Calculated properties

Calculations on the wet-etch step in which HF and H3O⁺ in water jointly break the Si-O bond of the SiO2 cluster model SiF3-OSi(OH)3 (3 further explicit waters, etchant at 1 mol/L, its parts already together, associative path) with ωB97M-V/SMD//B3LYP-D4 (remark: this method missed its lab check; the change with temperature is unreliable) yield an activation free energy at 80 °C (largest rise from the reactants or any earlier minimum) of 50.8 kJ mol⁻¹ and a log10 of the pseudo-first-order Eyring rate constant per bond in s⁻¹ at 80 °C and 1 mol/L preassociated etchant of 5.4. With r2SCAN, we obtain for a Ga atom (bonded to 4 O; 3.79 Å from the defect) at an O vacancy holding two H (charge 0; as two H on metals; the missing O was bonded to 3 Ga; nearest metals Ga at 1.8 Å, Ga at 1.8 Å, Ga at 2.5 Å, Ga at 3.1 Å and Ga at 3.5 Å) in amorphous form of Ga2O3 (remark: not checked against measurements; a learned potential made the glass; with the core hole its sign may differ) an initial-state ΔBE(Ga 1s) vs. the Ga mean in the defect-free film of 0.20 eV and a ΔEB(Ga 1s, initial state) with respect to the same site in the defect-free cell of 0.10 eV.